1. clean Si(001)-(2×1) apart from the reaction site, reaction C(CH3)3* → H* + CH2C(CH3)2(g) (β-hydride elimination; the group's β H atom goes to a surface Si atom that is two bonds from its site) at the two atoms of one dimer (Si-C(CH3)3 and Si-H), lateral cell area of 2.36 nm²: transition-state theory on RPBE//r²SCAN+rVV10 (remark: not checked against measurements; a state with two lone dangling bonds may have a lower, spin-polarized form) log10 of the rate constant of crossing the barrier in s⁻¹ (400 °C) 0.2, log10 of the rate constant of crossing the barrier in s⁻¹ (600 °C) 3.2, log10 of the rate constant of crossing the barrier in s⁻¹ (800 °C) 5.1, log10 of the rate constant of crossing the barrier in s⁻¹ (1000 °C) 6.5